Relaxed structures from a DFT study of a Si vacancy near the interface of pseudomorphic Ge on Si(001)

They can include metastable forms and reference structures, such as a clean host or a free molecule. Learned potentials proposed many of the starting structures, and made any amorphous part.

A periodic cell (Ge120Si119, charge -3, net moment 1 μB), relaxed in r2SCAN:
239
Lattice="12.174 0 0 0 12.174 0 0 0 33.8162" pbc="T T T"
Ge 7.909 0.622 0.7
Ge 11.559 1.84 0.702
Ge 3.038 3.055 0.701
Ge 6.688 4.273 0.7
Ge 10.338 5.492 0.701
Ge 1.821 6.706 0.704
Ge 5.475 7.925 0.704
Ge 9.126 9.142 0.704
Ge 0.605 10.359 0.705
Ge 4.259 11.579 0.7
Ge 12.169 0.01 2.172
Ge 3.648 1.227 2.172
Ge 7.299 2.445 2.171
Ge 10.95 3.663 2.172
Ge 2.431 4.878 2.173
Ge 6.083 6.096 2.173
Ge 9.735 7.314 2.175
Ge 1.214 8.53 2.174
Ge 4.867 9.75 2.172
Ge 8.518 10.967 2.172
Ge 1.825 0.608 3.634
Ge 5.477 1.826 3.635
Ge 9.128 3.044 3.634
Ge 0.606 4.261 3.634
Ge 4.26 5.478 3.635
Ge 7.913 6.695 3.636
Ge 11.565 7.912 3.636
Ge 3.044 9.13 3.635
Ge 6.696 10.348 3.635
Ge 10.347 11.565 3.635
Ge 9.739 1.215 5.098
Ge 1.217 2.432 5.098
Ge 4.87 3.649 5.099
Ge 8.523 4.866 5.101
Ge 0.002 6.083 5.1
Ge 3.653 7.301 5.1
Ge 7.305 8.519 5.1
Ge 10.957 9.736 5.1
Ge 2.434 10.952 5.099
Ge 6.086 12.17 5.1
Ge 7.916 0.596 6.563
Ge 11.569 1.813 6.563
Ge 3.047 3.031 6.564
Ge 6.699 4.249 6.564
Ge 10.355 5.464 6.565
Ge 1.831 6.682 6.566
Ge 5.482 7.9 6.566
Ge 9.135 9.116 6.566
Ge 0.612 10.333 6.566
Ge 4.263 11.55 6.565
Ge 3.655 1.201 8.029
Ge 7.309 2.42 8.029
Ge 10.966 3.635 8.032
Ge 2.442 4.853 8.033
Ge 6.093 6.071 8.032
Ge 9.746 7.286 8.031
Ge 1.221 8.504 8.033
Ge 4.871 9.72 8.033
Ge 8.525 10.941 8.028
Ge 0.003 12.158 8.029
Ge 1.832 0.584 9.493
Ge 5.486 1.801 9.491
Ge 9.14 3.018 9.491
Ge 0.622 4.231 9.5
Ge 4.271 5.454 9.497
Ge 7.924 6.667 9.496
Ge 11.574 7.883 9.499
Ge 3.048 9.101 9.5
Ge 6.702 10.324 9.492
Ge 10.355 11.539 9.493
Ge 9.748 1.19 10.957
Ge 1.234 2.402 10.969
Ge 4.883 3.623 10.96
Ge 8.535 4.837 10.962
Ge 0.008 6.052 10.967
Ge 3.655 7.27 10.969
Ge 7.315 8.495 10.954
Ge 10.964 9.711 10.959
Ge 2.439 10.93 10.96
Ge 6.095 12.148 10.957
Ge 7.926 0.571 12.421
Ge 11.575 1.788 12.424
Ge 3.068 3.003 12.434
Ge 6.714 4.215 12.425
Ge 10.36 5.434 12.435
Ge 1.833 6.644 12.44
Ge 5.493 7.881 12.417
Ge 9.141 9.095 12.423
Ge 0.618 10.31 12.425
Ge 4.269 11.536 12.42
Ge 3.687 1.179 13.907
Ge 7.326 2.387 13.898
Ge 10.966 3.6 13.903
Ge 2.436 4.807 13.911
Ge 6.1 6.046 13.873
Ge 9.751 7.266 13.887
Ge 1.224 8.479 13.89
Ge 4.883 9.708 13.875
Ge 8.54 10.922 13.888
Ge 0.009 12.136 13.889
Ge 1.84 0.578 15.34
Ge 4.282 5.431 15.338
Ge 7.922 6.647 15.339
Ge 3.061 9.094 15.332
Ge 6.707 10.313 15.34
Ge 5.527 1.759 15.384
Ge 9.152 2.966 15.376
Ge 0.611 4.176 15.386
Ge 11.572 7.872 15.356
Ge 10.365 11.515 15.359
Ge 4.89 3.607 16.811
Ge 8.534 4.816 16.802
Ge 0.002 6.03 16.812
Ge 3.663 7.261 16.793
Ge 7.316 8.483 16.791
Ge 10.971 9.694 16.834
Ge 2.451 10.925 16.787
Ge 9.767 1.141 16.868
Ge 1.191 2.333 16.879
Ge 6.174 12.11 16.875
Si 3.052 3.01 18.204
Si 6.725 4.195 18.222
Si 10.355 5.4 18.218
Si 1.834 6.666 18.195
Si 5.487 7.879 18.195
Si 9.119 9.084 18.218
Si 0.641 10.338 18.214
Si 4.276 11.537 18.193
Si 8.024 0.453 18.346
Si 11.572 1.643 18.35
Si 3.673 1.196 19.55
Si 2.434 4.846 19.546
Si 6.108 6.049 19.549
Si 9.771 7.257 19.537
Si 1.198 8.489 19.532
Si 4.863 9.712 19.546
Si 7.363 2.357 19.577
Si 10.966 3.565 19.575
Si 8.728 10.803 19.78
Si 12.096 11.94 19.784
Si 1.827 0.617 20.884
Si 5.5 1.8 20.908
Si 0.582 4.326 20.909
Si 4.26 5.476 20.898
Si 7.939 6.655 20.903
Si 11.464 8.193 20.884
Si 3.015 9.147 20.892
Si 6.706 10.305 20.879
Si 9.197 2.866 20.969
Si 10.66 10.629 21.601
Si 1.194 2.463 22.247
Si 4.873 3.646 22.25
Si 8.552 4.793 22.241
Si 12.113 6.249 22.183
Si 3.635 7.321 22.242
Si 9.845 0.92 22.269
Si 7.306 8.505 22.263
Si 2.428 10.991 22.267
Si 6.119 12.147 22.258
Si 9.205 9.349 23.378
Si 0.414 10.489 23.38
Si 7.935 0.634 23.616
Si 11.536 1.863 23.612
Si 3.026 3.071 23.596
Si 6.698 4.276 23.602
Si 10.342 5.552 23.575
Si 1.773 6.76 23.572
Si 5.462 7.926 23.598
Si 4.269 11.583 23.6
Si 9.734 7.467 24.815
Si 1.116 8.658 24.818
Si 0.011 0.039 24.941
Si 10.951 3.718 24.936
Si 2.408 4.923 24.931
Si 8.494 10.964 24.945
Si 3.646 1.242 24.956
Si 7.296 2.456 24.959
Si 6.08 6.112 24.95
Si 4.856 9.759 24.958
Si 7.936 6.782 26.24
Si 11.541 7.977 26.247
Si 2.968 9.183 26.242
Si 1.818 0.64 26.317
Si 5.468 1.86 26.317
Si 9.129 3.092 26.3
Si 0.598 4.304 26.307
Si 4.24 5.515 26.299
Si 6.681 10.373 26.319
Si 10.336 11.601 26.284
Si 8.521 4.941 27.627
Si 12.155 6.15 27.633
Si 3.608 7.358 27.628
Si 10.943 9.778 27.65
Si 6.073 0.028 27.673
Si 9.733 1.252 27.654
Si 1.21 2.473 27.666
Si 4.85 3.691 27.667
Si 7.291 8.549 27.664
Si 2.423 10.985 27.665
Si 7.908 0.643 29.021
Si 11.556 1.858 29.023
Si 3.031 3.077 29.034
Si 6.693 4.313 29.001
Si 10.341 5.523 29.008
Si 1.805 6.735 29.012
Si 5.448 7.945 29.003
Si 9.122 9.161 29.02
Si 0.594 10.376 29.022
Si 4.248 11.589 29.031
Si 12.164 0.028 30.387
Si 3.639 1.244 30.391
Si 7.297 2.477 30.373
Si 10.946 3.69 30.377
Si 2.417 4.907 30.384
Si 6.064 6.121 30.377
Si 9.729 7.336 30.386
Si 1.206 8.552 30.389
Si 4.861 9.763 30.389
Si 8.514 10.986 30.386
Si 5.474 1.854 31.744
Si 9.123 3.073 31.745
Si 7.898 6.722 31.744
Si 1.816 0.63 31.756
Si 0.596 4.287 31.75
Si 4.248 5.503 31.75
Si 11.556 7.935 31.754
Si 3.035 9.151 31.754
Si 6.69 10.369 31.751
Si 10.341 11.588 31.753
Si 6.082 0.023 33.105
Si 9.731 1.242 33.106
Si 1.207 2.457 33.109
Si 4.859 3.673 33.107
Si 8.509 4.893 33.105
Si 12.165 6.107 33.113
Si 3.645 7.324 33.113
Si 7.298 8.542 33.11
Si 10.95 9.76 33.112
Si 2.428 10.975 33.112

A periodic cell (Ge120Si119, charge -3, net moment 1 μB), relaxed in r2SCAN:
239
Lattice="12.174 0 0 0 12.174 0 0 0 33.8162" pbc="T T T"
Ge 7.915 0.599 0.705
Ge 11.568 1.816 0.704
Ge 3.046 3.033 0.703
Ge 6.7 4.252 0.704
Ge 10.356 5.467 0.702
Ge 1.832 6.685 0.7
Ge 5.483 7.903 0.701
Ge 9.136 9.118 0.701
Ge 0.611 10.336 0.7
Ge 4.261 11.553 0.7
Ge 3.652 1.208 2.172
Ge 7.305 2.428 2.174
Ge 10.958 3.644 2.175
Ge 2.436 4.862 2.173
Ge 6.088 6.08 2.173
Ge 9.742 7.295 2.172
Ge 1.22 8.513 2.171
Ge 4.871 9.731 2.172
Ge 8.523 10.947 2.172
Ge 0.001 12.165 2.171
Ge 1.823 0.611 3.635
Ge 5.475 1.829 3.634
Ge 9.128 3.047 3.636
Ge 0.607 4.264 3.636
Ge 4.259 5.482 3.635
Ge 7.912 6.699 3.634
Ge 11.565 7.916 3.634
Ge 3.042 9.134 3.635
Ge 6.694 10.351 3.634
Ge 10.345 11.568 3.635
Ge 6.084 0.006 5.1
Ge 9.736 1.223 5.1
Ge 1.214 2.44 5.101
Ge 4.865 3.658 5.1
Ge 8.516 4.875 5.1
Ge 12.169 6.092 5.1
Ge 3.648 7.309 5.1
Ge 7.301 8.527 5.098
Ge 10.954 9.744 5.098
Ge 2.433 10.962 5.1
Ge 7.907 0.626 6.566
Ge 11.558 1.843 6.566
Ge 3.037 3.059 6.566
Ge 6.688 4.277 6.566
Ge 10.338 5.495 6.565
Ge 1.819 6.71 6.564
Ge 5.472 7.928 6.564
Ge 9.124 9.146 6.563
Ge 0.603 10.363 6.563
Ge 4.256 11.583 6.565
Ge 12.167 0.017 8.028
Ge 3.648 1.238 8.033
Ge 7.298 2.455 8.033
Ge 10.946 3.672 8.031
Ge 2.425 4.887 8.032
Ge 6.077 6.105 8.033
Ge 9.726 7.323 8.031
Ge 1.209 8.539 8.028
Ge 4.863 9.758 8.029
Ge 8.515 10.974 8.029
Ge 1.817 0.635 9.492
Ge 5.471 1.858 9.5
Ge 9.119 3.076 9.499
Ge 0.595 4.292 9.495
Ge 4.247 5.505 9.497
Ge 7.897 6.727 9.499
Ge 11.552 7.941 9.491
Ge 3.033 9.158 9.491
Ge 6.686 10.376 9.493
Ge 10.338 11.594 9.493
Ge 6.079 0.029 10.96
Ge 9.728 1.248 10.959
Ge 1.203 2.464 10.954
Ge 4.863 3.688 10.968
Ge 8.51 4.907 10.967
Ge 12.157 6.121 10.962
Ge 3.635 7.336 10.961
Ge 7.285 8.556 10.968
Ge 10.944 9.768 10.957
Ge 2.423 10.985 10.957
Ge 7.902 0.648 12.425
Ge 11.552 1.863 12.423
Ge 3.026 3.078 12.417
Ge 6.686 4.314 12.44
Ge 10.333 5.525 12.435
Ge 1.805 6.744 12.426
Ge 5.451 7.956 12.433
Ge 9.117 9.171 12.423
Ge 0.593 10.387 12.421
Ge 4.25 11.596 12.42
Ge 12.153 0.036 13.888
Ge 3.635 1.249 13.875
Ge 7.296 2.479 13.889
Ge 10.942 3.692 13.887
Ge 2.419 4.912 13.872
Ge 6.083 6.15 13.911
Ge 9.728 7.358 13.903
Ge 1.193 8.571 13.898
Ge 4.832 9.778 13.906
Ge 8.51 10.996 13.889
Ge 1.812 0.644 15.34
Ge 5.459 1.864 15.332
Ge 0.598 4.31 15.339
Ge 4.237 5.527 15.338
Ge 6.679 10.38 15.34
Ge 9.121 3.086 15.356
Ge 7.909 6.782 15.385
Ge 11.542 7.992 15.376
Ge 2.993 9.199 15.384
Ge 10.328 11.616 15.359
Ge 6.067 0.033 16.787
Ge 9.722 1.264 16.834
Ge 1.203 2.474 16.792
Ge 4.857 3.696 16.792
Ge 8.517 4.928 16.812
Ge 12.159 6.141 16.801
Ge 3.629 7.35 16.811
Ge 7.329 8.625 16.878
Ge 10.926 9.817 16.869
Ge 2.345 11.021 16.875
Si 7.878 0.619 18.213
Si 11.574 1.873 18.218
Si 3.034 3.078 18.194
Si 6.686 4.291 18.194
Si 10.339 5.558 18.218
Si 1.795 6.762 18.221
Si 5.468 7.947 18.203
Si 4.244 11.594 18.193
Si 9.121 9.315 18.35
Si 0.496 10.505 18.347
Si 3.658 1.245 19.546
Si 7.323 2.468 19.531
Si 10.924 3.7 19.537
Si 2.413 4.907 19.549
Si 6.086 6.11 19.546
Si 4.848 9.761 19.55
Si 9.729 7.393 19.575
Si 1.158 8.599 19.577
Si 11.966 0.153 19.781
Si 8.599 11.191 19.783
Si 1.816 0.652 20.879
Si 5.507 1.81 20.891
Si 9.23 2.764 20.883
Si 0.582 4.301 20.903
Si 4.261 5.481 20.898
Si 7.94 6.631 20.909
Si 3.021 9.157 20.907
Si 6.695 10.34 20.883
Si 11.499 8.09 20.97
Si 10.037 0.33 21.601
Si 4.887 3.636 22.242
Si 8.583 4.707 22.182
Si 12.144 6.164 22.24
Si 3.648 7.311 22.25
Si 7.327 8.494 22.246
Si 1.216 2.451 22.263
Si 10.851 10.037 22.268
Si 2.403 10.983 22.258
Si 6.095 12.139 22.266
Si 8.109 0.469 23.38
Si 11.492 1.607 23.378
Si 3.061 3.03 23.598
Si 6.75 4.197 23.571
Si 10.354 5.404 23.574
Si 1.824 6.681 23.602
Si 5.497 7.886 23.596
Si 9.161 9.094 23.61
Si 0.588 10.322 23.617
Si 4.254 11.547 23.6
Si 7.406 2.298 24.819
Si 10.963 3.488 24.814
Si 6.114 6.033 24.931
Si 9.745 7.237 24.936
Si 8.512 10.918 24.94
Si 0.029 12.165 24.945
Si 3.667 1.197 24.958
Si 2.443 4.844 24.95
Si 1.227 8.499 24.959
Si 4.876 9.713 24.956
Si 5.555 1.774 26.243
Si 9.157 2.979 26.246
Si 0.587 4.173 26.24
Si 1.843 0.583 26.319
Si 4.282 5.441 26.298
Si 7.925 6.652 26.307
Si 11.568 7.864 26.299
Si 3.055 9.096 26.317
Si 6.706 10.316 26.315
Si 10.361 11.529 26.284
Si 9.754 1.178 27.649
Si 4.914 3.598 27.628
Si 8.541 4.805 27.632
Si 0.001 6.014 27.627
Si 1.231 2.407 27.664
Si 3.673 7.265 27.667
Si 7.313 8.483 27.666
Si 10.963 9.703 27.653
Si 2.449 10.927 27.674
Si 6.1 12.145 27.664
Si 7.929 0.581 29.021
Si 11.574 1.795 29.02
Si 3.074 3.012 29.004
Si 6.718 4.222 29.011
Si 10.355 5.434 29.008
Si 1.829 6.644 29.001
Si 5.491 7.88 29.034
Si 9.141 9.099 29.023
Si 0.615 10.313 29.021
Si 4.275 11.541 29.031
Si 3.661 1.194 30.388
Si 7.315 2.405 30.388
Si 10.966 3.62 30.386
Si 2.456 4.835 30.377
Si 6.104 6.049 30.384
Si 9.749 7.267 30.377
Si 1.224 8.479 30.372
Si 4.882 9.712 30.391
Si 8.531 10.928 30.387
Si 0.007 12.143 30.385
Si 0.623 4.236 31.744
Si 4.273 5.455 31.75
Si 11.573 7.885 31.745
Si 3.047 9.103 31.744
Si 1.831 0.588 31.75
Si 5.486 1.806 31.754
Si 9.139 3.022 31.754
Si 7.925 6.67 31.75
Si 6.705 10.327 31.756
Si 10.354 11.543 31.753
Si 9.744 1.197 33.112
Si 1.223 2.415 33.11
Si 4.876 3.633 33.113
Si 8.53 4.849 33.113
Si 0.011 6.064 33.105
Si 3.661 7.284 33.107
Si 7.313 8.5 33.109
Si 10.963 9.715 33.105
Si 2.438 10.933 33.105
Si 6.092 12.155 33.112

A periodic cell (Ge120Si119, charge -2), relaxed in r2SCAN:
239
Lattice="12.174 0 0 0 12.174 0 0 0 33.8162" pbc="T T T"
Ge 7.915 0.599 0.705
Ge 11.567 1.816 0.705
Ge 3.045 3.033 0.704
Ge 6.699 4.251 0.705
Ge 10.355 5.466 0.702
Ge 1.832 6.684 0.701
Ge 5.483 7.903 0.702
Ge 9.136 9.118 0.702
Ge 0.611 10.336 0.701
Ge 4.261 11.552 0.701
Ge 3.653 1.208 2.171
Ge 7.306 2.427 2.174
Ge 10.959 3.644 2.174
Ge 2.437 4.862 2.172
Ge 6.089 6.08 2.172
Ge 9.744 7.295 2.171
Ge 1.221 8.513 2.17
Ge 4.872 9.731 2.171
Ge 8.524 10.948 2.171
Ge 0.002 12.165 2.171
Ge 1.824 0.609 3.634
Ge 5.476 1.827 3.634
Ge 9.129 3.046 3.636
Ge 0.608 4.263 3.636
Ge 4.26 5.48 3.634
Ge 7.913 6.697 3.633
Ge 11.566 7.914 3.633
Ge 3.043 9.132 3.634
Ge 6.695 10.35 3.634
Ge 10.347 11.567 3.634
Ge 6.086 0.005 5.1
Ge 9.738 1.222 5.1
Ge 1.215 2.439 5.1
Ge 4.867 3.657 5.1
Ge 8.518 4.874 5.1
Ge 12.171 6.091 5.101
Ge 3.65 7.309 5.1
Ge 7.303 8.526 5.098
Ge 10.956 9.743 5.098
Ge 2.434 10.961 5.1
Ge 7.908 0.624 6.565
Ge 11.56 1.841 6.565
Ge 3.038 3.058 6.565
Ge 6.689 4.275 6.566
Ge 10.34 5.494 6.565
Ge 1.821 6.709 6.564
Ge 5.474 7.927 6.564
Ge 9.126 9.145 6.562
Ge 0.604 10.361 6.562
Ge 4.258 11.581 6.565
Ge 12.169 0.016 8.028
Ge 3.65 1.237 8.032
Ge 7.299 2.454 8.033
Ge 10.948 3.671 8.031
Ge 2.427 4.886 8.031
Ge 6.079 6.104 8.032
Ge 9.728 7.322 8.031
Ge 1.211 8.537 8.028
Ge 4.865 9.756 8.028
Ge 8.517 10.973 8.028
Ge 1.819 0.634 9.492
Ge 5.472 1.856 9.5
Ge 9.121 3.074 9.499
Ge 0.596 4.29 9.495
Ge 4.249 5.504 9.497
Ge 7.899 6.726 9.499
Ge 11.554 7.939 9.491
Ge 3.035 9.156 9.491
Ge 6.689 10.374 9.493
Ge 10.34 11.592 9.492
Ge 6.081 0.027 10.959
Ge 9.73 1.247 10.959
Ge 1.205 2.462 10.954
Ge 4.865 3.687 10.968
Ge 8.512 4.905 10.967
Ge 12.159 6.12 10.962
Ge 3.638 7.334 10.96
Ge 7.287 8.555 10.968
Ge 10.946 9.767 10.956
Ge 2.425 10.983 10.957
Ge 7.903 0.647 12.424
Ge 11.554 1.862 12.422
Ge 3.028 3.077 12.417
Ge 6.687 4.313 12.439
Ge 10.334 5.524 12.434
Ge 1.806 6.742 12.425
Ge 5.452 7.955 12.433
Ge 9.119 9.169 12.422
Ge 0.595 10.386 12.42
Ge 4.252 11.595 12.419
Ge 12.154 0.035 13.888
Ge 3.637 1.248 13.875
Ge 7.297 2.478 13.889
Ge 10.944 3.691 13.887
Ge 2.421 4.911 13.872
Ge 6.084 6.15 13.911
Ge 9.729 7.358 13.903
Ge 1.194 8.57 13.898
Ge 4.833 9.777 13.907
Ge 8.512 10.996 13.888
Ge 1.813 0.643 15.339
Ge 5.46 1.863 15.332
Ge 0.599 4.31 15.34
Ge 4.238 5.527 15.338
Ge 6.681 10.38 15.339
Ge 9.122 3.086 15.355
Ge 7.91 6.782 15.385
Ge 11.543 7.991 15.376
Ge 2.993 9.198 15.385
Ge 10.329 11.616 15.359
Ge 6.068 0.032 16.786
Ge 9.722 1.263 16.833
Ge 1.204 2.474 16.791
Ge 4.858 3.696 16.792
Ge 8.518 4.928 16.811
Ge 12.16 6.141 16.801
Ge 3.63 7.35 16.811
Ge 7.329 8.625 16.878
Ge 10.927 9.816 16.868
Ge 2.346 11.021 16.876
Si 7.878 0.62 18.212
Si 11.575 1.873 18.216
Si 3.034 3.078 18.194
Si 6.686 4.291 18.194
Si 10.339 5.558 18.217
Si 1.795 6.762 18.221
Si 5.468 7.947 18.203
Si 4.245 11.594 18.193
Si 9.122 9.315 18.349
Si 0.495 10.504 18.346
Si 3.657 1.245 19.546
Si 7.322 2.468 19.532
Si 10.924 3.7 19.537
Si 2.412 4.908 19.549
Si 6.086 6.111 19.546
Si 4.848 9.761 19.55
Si 9.729 7.392 19.575
Si 1.158 8.599 19.577
Si 11.966 0.154 19.78
Si 8.598 11.192 19.783
Si 1.815 0.652 20.88
Si 5.505 1.811 20.892
Si 9.23 2.763 20.882
Si 0.582 4.301 20.903
Si 4.26 5.481 20.898
Si 7.939 6.631 20.909
Si 3.021 9.157 20.908
Si 6.694 10.341 20.884
Si 11.498 8.091 20.969
Si 10.036 0.329 21.594
Si 4.886 3.637 22.242
Si 8.582 4.707 22.182
Si 12.143 6.164 22.241
Si 3.647 7.312 22.25
Si 7.327 8.494 22.246
Si 1.214 2.452 22.263
Si 10.85 10.037 22.268
Si 2.402 10.983 22.258
Si 6.093 12.14 22.267
Si 8.108 0.47 23.379
Si 11.489 1.609 23.378
Si 3.059 3.031 23.598
Si 6.748 4.197 23.571
Si 10.353 5.405 23.575
Si 1.823 6.682 23.602
Si 5.495 7.887 23.596
Si 9.159 9.095 23.611
Si 0.586 10.324 23.617
Si 4.252 11.548 23.6
Si 7.404 2.299 24.819
Si 10.962 3.489 24.816
Si 6.113 6.034 24.931
Si 9.743 7.239 24.936
Si 8.51 10.92 24.94
Si 0.026 12.167 24.945
Si 3.665 1.198 24.959
Si 2.441 4.845 24.951
Si 1.225 8.501 24.959
Si 4.874 9.715 24.957
Si 5.553 1.775 26.242
Si 9.154 2.98 26.246
Si 0.585 4.175 26.241
Si 1.84 0.584 26.319
Si 4.28 5.443 26.298
Si 7.923 6.654 26.307
Si 11.566 7.866 26.299
Si 3.053 9.098 26.317
Si 6.704 10.318 26.316
Si 10.358 11.53 26.284
Si 4.912 3.599 27.628
Si 8.539 4.807 27.633
Si 0 6.016 27.627
Si 9.752 1.18 27.65
Si 1.229 2.408 27.665
Si 3.671 7.267 27.667
Si 7.311 8.485 27.666
Si 10.961 9.705 27.654
Si 2.447 10.929 27.674
Si 6.097 12.147 27.665
Si 7.927 0.582 29.022
Si 11.572 1.796 29.021
Si 3.072 3.013 29.004
Si 6.715 4.223 29.012
Si 10.354 5.435 29.008
Si 1.827 6.645 29.002
Si 5.489 7.881 29.035
Si 9.139 9.1 29.023
Si 0.612 10.314 29.022
Si 4.272 11.542 29.032
Si 3.659 1.195 30.389
Si 7.314 2.406 30.389
Si 10.965 3.622 30.386
Si 2.455 4.837 30.377
Si 6.103 6.051 30.384
Si 9.748 7.268 30.377
Si 1.223 8.481 30.372
Si 4.881 9.714 30.391
Si 8.53 10.93 30.387
Si 0.006 12.145 30.386
Si 0.622 4.236 31.744
Si 4.272 5.455 31.749
Si 11.571 7.885 31.744
Si 3.046 9.104 31.744
Si 1.83 0.589 31.751
Si 5.484 1.807 31.754
Si 9.137 3.023 31.754
Si 7.924 6.671 31.75
Si 6.704 10.328 31.756
Si 10.353 11.544 31.753
Si 9.744 1.198 33.113
Si 1.222 2.416 33.112
Si 4.875 3.634 33.114
Si 8.53 4.85 33.114
Si 0.01 6.065 33.106
Si 3.661 7.285 33.108
Si 7.313 8.501 33.11
Si 10.963 9.716 33.107
Si 2.438 10.934 33.106
Si 6.091 12.156 33.113
